Calculated properties

r2SCAN+rVV10 predicts that triclinic GeSe3S [No. 1] has a formation energy of -0.09 eV per atom.